r²SCAN gives AsGa$_5$InP$_2$Sb$_3$ in Cm, No. 8 (remark: doubtful: it includes the strain energy of another functional's geometry) a mixing energy relative to InGa$_5$As$_3$Sb$_3$ and InGa$_5$P$_3$Sb$_3$ in the Cm structure of -0.572 meV/atom.